DFT results

| compound | space group | case | functional | remark | γ_surf [J m-2] |
|---|---|---|---|---|---|
| Sc4HfN5 | #71 | (010) surface plane, 6.7 Å thick | GAM | doubtful: it includes the strain energy of another functional's geometry | 1.12 |
| Ba2CoN2 | #139 | (001) surface plane, 12.7 Å thick | DFT-PBEsol | - | 0.46 |